DFT results

compound, space group, system, functional, remark, result
alpha-Al2O3, -, "Si-Hf pair (Si_Al–Hf_Al), charge -1, spin 1/2, about C3 symmetry, nucleus: O with 4 Al at 1.83 to 1.99 Å, 4.14 Å from the atom with the most spin, mean of 3 alike", DD-PBE0 on HSE06 geometries, this charge is never the stable one, a_iso(¹⁷O) -5.16 MHz; uniaxial hyperfine constant b of the oxygen-17 nucleus (A∥ = a + 2b) -0.49 MHz; ¹⁷O nuclear quadrupole coupling e²Qq/h 2.14 MHz; spin-up minus spin-down electron count in the atom's Voronoi cell 0.003 electrons
monoclinic ZrO2, P21/c, "Sr on Zr's site next to Ta on Zr's site, charge -2, spin 1/2, about C1 symmetry, nucleus: O with 3 Zr at 2.07 to 2.36 Å and 1 Ta at 2.27 Å, 2.27 Å from the atom with the most spin", r2SCAN on HSE06 geometries, in a test radical the isotropic part was over 25% off the all-electron value, a_iso(¹⁷O) -3.16 MHz; uniaxial hyperfine constant b of the oxygen-17 nucleus (A∥ = a + 2b) -3.15 MHz
alpha-quartz O2Si, -, "Ir at the Si position, charge -2, spin 1/2, about C1 symmetry, nucleus: O with 1 Si at 1.58 Å and 1 Ir at 1.98 Å, 1.98 Å from the atom with the most spin", DD-PBE0 on HSE06 geometries, -, a_iso(¹⁷O) -8.16 MHz; uniaxial hyperfine constant b of the oxygen-17 nucleus (A∥ = a + 2b) -14.2 MHz; ¹⁷O nuclear quadrupole coupling e²Qq/h -4.17 MHz; spin-up minus spin-down electron count in the atom's Voronoi cell 0.077 electrons
sinoite (N2OSi2), -, "F-B pair (F_O–B_Si), charge -1, spin 1/2, about C1 symmetry, nucleus: O with 2 Si at 1.61 to 1.63 Å, 4.08 Å from the atom with the most spin", DD-PBE0 on HSE06 geometries, this charge is never the stable one, a_iso(¹⁷O) -11.2 MHz; uniaxial hyperfine constant b of the oxygen-17 nucleus (A∥ = a + 2b) -0.64 MHz; ¹⁷O nuclear quadrupole coupling e²Qq/h -5.38 MHz; spin-up minus spin-down electron count in the atom's Voronoi cell 0.005 electrons
tetragonal HfO4Si, "I41/amd, #141", "Si-B pair (Si_Hf–B_Si), charge -2, spin 1/2, about Cs symmetry, nucleus: O with 2 Si at 1.63 to 1.80 Å and 1 Hf at 2.38 Å, 1.8 Å from the atom with the most spin", PBEsol on HSE06 geometries, -, a_iso(¹⁷O) -109 MHz; uniaxial hyperfine constant b of the oxygen-17 nucleus (A∥ = a + 2b) -6.68 MHz; ¹⁷O nuclear quadrupole coupling e²Qq/h -4.13 MHz; spin-up minus spin-down electron count in the atom's Voronoi cell 0.053 electrons
rutile (O2Ti), -, "Os at the Ti position, charge 0, spin 1, about D2h symmetry, nucleus: O with 3 Ti at 1.90 to 1.99 Å, 5.39 Å from the atom with the most spin, mean of 4 alike", r2SCAN on HSE06 geometries, in a test radical the isotropic part was over 25% off the all-electron value, a_iso(¹⁷O) -0.38 MHz; uniaxial hyperfine constant b of the oxygen-17 nucleus (A∥ = a + 2b) -0.28 MHz
HfZrO4, Pc, "W on Hf's site next to a vacancy of Hf, polar orthorhombic phase, Hf and Zr in alternate (001) planes, charge -1, spin 1/2, about C1 symmetry, nucleus: O with 1 Hf at 2.12 Å, 1 Zr at 2.15 Å and 1 O at 2.23 Å, with the most spin", DD-PBE0 on HSE06 geometries, this charge is never the stable one, a_iso(¹⁷O) -41.9 MHz; uniaxial hyperfine constant b of the oxygen-17 nucleus (A∥ = a + 2b) -124 MHz; ¹⁷O nuclear quadrupole coupling e²Qq/h -13.7 MHz; spin-up minus spin-down electron count in the atom's Voronoi cell 0.820 electrons
monoclinic HfO2, -, "Sc-C pair (Sc_Hf–C_O), charge +1, spin 1, on the O site with 3 Hf at a mean 2.08 Å, about C1 symmetry, nucleus: O with 4 Hf at 2.11 to 2.26 Å, 2.56 Å from the atom with the most spin", PBEsol on HSE06 geometries, the ground state is unsure, a_iso(¹⁷O) -6.63 MHz; uniaxial hyperfine constant b of the oxygen-17 nucleus (A∥ = a + 2b) -2.24 MHz; spin-up minus spin-down electron count in the atom's Voronoi cell 0.034 electrons
alpha-quartz GeO2, P3121, "F on O's site next to interstitial H, charge +1, spin 1/2, about C1 symmetry, nucleus: O with 2 Ge at 1.76 Å, 1.76 Å from the atom with the most spin", r2SCAN on HSE06 geometries, this charge is never the stable one; in a test radical the isotropic part was over 25% off the all-electron value, a_iso(¹⁷O) -60.0 MHz; uniaxial hyperfine constant b of the oxygen-17 nucleus (A∥ = a + 2b) -19.5 MHz
rutile SnO2, P42/mnm, "N on O's site next to Zn on Sn's site, charge 0, spin 1/2, about C1 symmetry, nucleus: O with 1 N at 1.34 Å, 1 Zn at 2.15 Å and 1 Sn at 2.27 Å, part of the defect, 1.34 Å from the atom with the most spin", PBEsol on HSE06 geometries, -, a_iso(¹⁷O) -18.6 MHz; uniaxial hyperfine constant b of the oxygen-17 nucleus (A∥ = a + 2b) -43.2 MHz; spin-up minus spin-down electron count in the atom's Voronoi cell 0.253 electrons
GaN, -, "O-Mn pair (O_N–Mn_Ga), charge +1, spin 2, about Cs symmetry, nucleus: O with 3 Ga at 1.99 to 2.00 Å and 1 Mn at 2.15 Å, part of the defect, 2.15 Å from the atom with the most spin", DD-PBE0 on HSE06 geometries, -, a_iso(¹⁷O) -12.3 MHz; uniaxial hyperfine constant b of the oxygen-17 nucleus (A∥ = a + 2b) -1.88 MHz; ¹⁷O nuclear quadrupole coupling e²Qq/h 2.32 MHz; spin-up minus spin-down electron count in the atom's Voronoi cell 0.076 electrons
β-Ga2O3, C2/m, "Ca on Ga's site next to Cl on O's site, charge +2, spin 1, on the Ga site with 4 O at a mean 1.84 Å and the O site with 3 Ga at a mean 1.91 Å, about C1 symmetry, nucleus: O with 3 Ga at 1.89 to 2.04 Å, 5.38 Å from the atom with the most spin", hybrid DFT (HSE06), -, a_iso(¹⁷O) -26.9 MHz; uniaxial hyperfine constant b of the oxygen-17 nucleus (A∥ = a + 2b) -44.4 MHz; ¹⁷O nuclear quadrupole coupling e²Qq/h -6.20 MHz; asymmetry of the EFG tensor 0.54; spin-up minus spin-down electron count in the atom's Voronoi cell 0.550 electrons; s-orbital spin population in the atom's PAW sphere 0.011 electrons
c-In2O3, -, "Tc at the In position, charge +3, spin 1/2, on the In site with 6 O at a mean 2.19 Å, about C2 symmetry, nucleus: O with 1 Tc at 1.78 Å and 1 In at 2.40 Å, 1.78 Å from the atom with the most spin, mean of 2 alike", DD-PBE0 on HSE06 geometries, -, a_iso(¹⁷O) 0.82 MHz; uniaxial hyperfine constant b of the oxygen-17 nucleus (A∥ = a + 2b) -5.38 MHz; spin-up minus spin-down electron count in the atom's Voronoi cell -0.008 electrons
cubic O3Y2, -, "Al at the Y position, charge +1, spin 1/2, on the Y site with 6 O at a mean 2.28 Å, about C1 symmetry, nucleus: O with 1 Al at 1.88 Å and 3 Y at 2.40 to 2.54 Å, 2.96 Å from the atom with the most spin", PBEsol on HSE06 geometries, -, a_iso(¹⁷O) -1.85 MHz; uniaxial hyperfine constant b of the oxygen-17 nucleus (A∥ = a + 2b) -9.31 MHz; ¹⁷O nuclear quadrupole coupling e²Qq/h -2.05 MHz; spin-up minus spin-down electron count in the atom's Voronoi cell 0.060 electrons